Computed values

pristine (100) surface of TiN, MoO2Cl2 adsorbed on a full inhibitor layer of 1,3-diisopropylimidazol-2-ylidene (bound by IiPr → C9H15N2* + ½ H2; 1.7 per nm²), A = 1.78 nm² per cell
functional: r2SCAN+rVV10
remark: not checked against measurements; its electronic state is in doubt
molecular adsorption energy (negative if bound): -4.01 eV

amorphous HfO₂ with 6.7 × 10¹⁴ F atoms/cm², reaction F* + Hf(NEtMe)4 → NEtMe* + HfF(NEtMe)3 (Hf(NEtMe)4 = tetrakis(ethylmethylamido)hafnium), A = 1.19 nm² per cell
functional: ωB97M-V//r2SCAN+rVV10
remark: r2SCAN+rVV10 missed its lab check on barriers; a higher saddle may lie on the way; crowded by its periodic images; one patch of a glass that a learned potential made; the slab has a lower form
reaction barrier from the adsorbed state: 0.59 eV
apparent barrier (transition state vs. separated reactants): -2.44 eV

W(110) (clean surface), reaction Hf(NMe2)4 → C8H23HfN4* + H* (by C-H scission; Hf(NMe2)4 = tetrakis(dimethylamido)hafnium) at a full inhibitor layer of (tert-butyl)(dimethylamino)dimethylsilane (bound by SiMe2(tBu)(NMe2) → SiC8H20N* + ½ H2; 2.0 per nm²), A = 1.48 nm² per cell
functional: r2SCAN+rVV10
remark: the inhibitors move aside, over an unknown barrier
C–H distance between the reacting atoms in the transition state: 1.75 Å
H–W distance between the reacting atoms in the transition state: 1.89 Å
C–W distance between the reacting atoms in the transition state: 2.93 Å

amorphous SiO₂ with 4.1×10¹⁴ OH/cm², reaction [C8H17O3P]H* + HfCl4 → [C8H17O3P]HfCl3* + HCl at a full inhibitor layer of octylphosphonic acid (bound by OctPO3H2 + OH* → PC8H18O3* + H2O; 4.1 per nm²), less one molecule per cell,, A = 1.45 nm² per cell
functional: optB88-vdW//r2SCAN+rVV10
remark: not checked against measurements; a higher saddle may lie on the way; from a constrained structure, not a true saddle; one patch of a glass that a learned potential made; the products lie above the transition state; the reference layer relaxed to a lower form; the slab has a lower form
apparent barrier (transition state vs. separated reactants): -0.36 eV

Cu(111) (clean surface), (cyclopentadienyl)trimethoxohafnium adsorbed on a full inhibitor layer of acetic acid (bound by AcOH → C2H3O2* + ½ H2; 6.7 per nm²), A = 1.48 nm² per cell
functional: r2SCAN+rVV10
remark: not checked against measurements
molecular adsorption energy (negative if bound): -0.50 eV

H/Ru(0001) (θ = 1 ML, fcc hollows), tetrakis(dimethylamido)hafnium adsorbed, 1.01 nm² supercell, gas pressure 10 Pa
functional: transition-state theory on r2SCAN+rVV10
remark: not checked against measurements; another reaction may be faster
log10(θ) at adsorption-desorption equilibrium for the intact molecule, 250 °C, reactions ignored: -5.8

disordered RuO2 layer on Ru(0001), with 3.8 OH per nm² (a model of ruthenium's native oxide), tetrakis(dimethylamido)hafnium adsorbed on a full inhibitor layer of butanethiol (bound by BuSH + OH* → C4H9S* + H2O; 3.8 per nm²), less one molecule per cell,, 1.57 nm² cell, gas at 10 Pa
functional: transition-state theory on r2SCAN+rVV10
remark: not checked against measurements; its electronic state is in doubt; one patch of a glass that a learned potential made; the reference layer relaxed to a lower form; with estimated vibrations
log10(θ) at adsorption-desorption equilibrium for the intact molecule, 250 °C, reactions ignored: -4.2